Compound	Case	Theory	Result
gaseous IrF2Cl2	name: dichlorodifluoroiridium	ωB97M-V//ωB97X-D3(BJ)	contribution of iridium 5d atomic orbitals to the molecular orbital holding the excess electron in the relaxed anion 63 %; contribution of chlorine 3p atomic orbitals to the molecular orbital holding the excess electron in the relaxed anion 36 %; r_rms of the extra electron's orbital in the relaxed anion 1.8 Å
gaseous IrHF2	name: difluorohydridoiridium	ωB97M-V//ωB97X-D3(BJ)	contribution of iridium 5d atomic orbitals to the molecular orbital holding the excess electron in the relaxed anion 80 %; contribution of fluorine 2p atomic orbitals to the molecular orbital holding the excess electron in the relaxed anion 14 %; contribution of iridium 6s atomic orbitals to the molecular orbital holding the excess electron in the relaxed anion 5 %; r_rms of the extra electron's orbital in the relaxed anion 1.3 Å